Calculated properties

crystal & case & method & remark & result \\
\hline
Si vacancy near the Si$_4$O$_5$N$_2$/Si(001) interface & site with 4 bonded Si neighbours, 3.3 Å into Si from interface 2 & HSE & one site in one model; a metastable level; includes a wider rearrangement of the stack; the carrier is trapped on other atoms nearby; its rebonding leaves an atom further out short of a bond; not converged with the cell's size; a broken-symmetry spin state; this method missed its lab check & vertical charge transition level above the Si VBM (charge 0 → -1) 1.28 eV; reorganization energy in the final charge state, q = 0 → -1 0.14 eV; vertical charge transition level above the Si VBM (charge -1 → 0) 0.94 eV; reorganization energy in the final charge state, q = -1 → 0 0.20 eV; mass-weighted atomic displacement on charge capture or emission, ΔQ (0/-1) 2.4 amu^½ Å \\
H interstitial near the Si(001) interface with HfSiO$_4$ & 0.1 Å into the amorphous HfSiO4 from interface 2, the lower (001) face of Si against HfSiO4, bonded to 2 Si at charge +1, bonded to 1 Si at charge -1 & HSE & one site in one model; a metastable level; this method missed its lab check & vertical charge transition level above the Si VBM (charge 0 → -1) 1.13 eV; reorganization energy in the final charge state, q = 0 → -1 0.44 eV; vertical charge transition level above the Si VBM (charge -1 → 0) 0.20 eV; reorganization energy in the final charge state, q = -1 → 0 0.49 eV; mass-weighted atomic displacement on charge capture or emission, ΔQ (0/-1) 3.8 amu^½ Å \\
Si vacancy near the Si$_3$N$_4$/Si(111) interface & site with 4 bonded Si neighbours, 4.6 Å into Si from interface 1 & HSE & one site in one model; a nearby site is lower; a lower state of another sort isn't counted; this method missed its lab check & vertical charge transition level above the Si VBM (charge +1 → 0) 0.19 eV; reorganization energy in the final charge state, q = +1 → 0 0.18 eV; mass-weighted atomic displacement on charge capture or emission, ΔQ (+1/0) 4.5 amu^½ Å \\